Calculated properties

- Ba5Sn2 (C2/c): r2SCAN elastic tensor component C44 11.9 GPa, elastic tensor component C55 11.2 GPa, elastic tensor component C66 9.8 GPa, elastic tensor component C15 3.9 GPa, elastic tensor component C25 1.5 GPa, elastic tensor component C35 6.3 GPa
- NaScVCl₆ (P3̄1c): r²SCAN with spin–orbit coupling orbital contribution to the V magnetic moment with spins oriented along the c axis -0.024 μ_B, orbital moment μL of V with magnetisation parallel to [1 1̄ 0] -0.024 μ_B